- CH3N(CH)CH3(a) → CH3N(CH)CH2(a) + H(a) on RuAl(110)-Al/Ru: rev-vdW-DF2 (remark: not checked against measurements) reaction energy (each species adsorbed separately) -0.09 eV